Simulation summary

formula; symmetry; system; method; DOS near EF (about ±0.4 eV) [states/eV per atom]
Z phase (NbCrN); -; Sb_Nb defect, 1 of 8 replaced; r²SCAN-L; 0.463
Ti3V2CN4; I4mm, No. 107; Va_N^{0} defect (site 2 of 4), cell size N_atoms = 50; r²SCAN+D3(BJ)-ATM; 0.456